At the MACE-MPA-0 (machine-learned potential) level, Ca3Ir2O6 (R-3c, #167) shows a bulk modulus of 84 GPa.

According to MACE-MPA-0 (machine-learned potential), Sb2S2Se (Immm, #71) has a volume of 28.3 Å³/atom.

At the TASK level, CAuClSe (Cmcm, #63) (-1% (010) biaxial strain) shows a hole mass (harmonic mean over directions) of 1.310 m_e.

According to DFT-PBEsol, Ga2Al4N3As3 (P3m1, #156) has a volume of 16.3 Å³/atom.

At the AM05 level, Cs3RbOCl2 (Immm) shows a computed smallest direct gap of 0.695 eV.

According to DFT-PBEsol, Ca2NiGe2 (C2/m, #12) has a density of states within about 0.2 eV of the Fermi level of 0.506 states/eV per atom.

At the PBEsol+U level, LuCu2Al3 (P6/mmm, #191) shows a density of states within about 0.2 eV of the Fermi level of 0.269 states/eV per atom.

At the DFT (LDA) level, HfZrCo2Zn2 (Amm2, #38) (+1.5% [010]/[100] shear strain) shows a density of states within about 0.2 eV of the Fermi level of 0.565 states/eV per atom.

According to DFT (r2SCAN), ZrGaNi6 (P4/mmm, #123) has a bulk modulus of 194 GPa.

According to hybrid DFT (HSE06), SrSn2Se3 (Immm, #71) (+1.2% [010] uniaxial strain) has a volume of 28.9 Å³/atom.

At the hybrid DFT (HSE06) level, akimotoite (MgSiO3) (R-3) (-4.5% uniaxial strain along [1-100]) shows a computed band gap of 8.29 eV. As measured, unstrained MgSiO3 (enstatite, Pbca) has a band gap of 8.8 eV (300 K, normal-incidence specular reflectance).

According to DFT-PBEsol, ZrMo2Si3C6 (P3m1, #156) has a formation energy of 0.10 eV/atom.

At the hybrid DFT (HSE06) level, MnFe2PtNi4 (P4/mmm, #123) shows a computed band gap of 0.00 eV.

According to MS1, U3O8 (Cmmm, #65) (+1.5% (010) biaxial strain) has a net magnetic moment of 0.18 μB/atom.

According to LAK, PbMg2As2O8 (R-3) has a computed smallest direct gap of 4.724 eV.

At the PET-OMat-S (machine-learned potential) level, Ge6S2SeTe3 (C2/m, #12) (remark: without LO-TO splitting) shows a highest zone-center phonon frequency of 170 cm-1.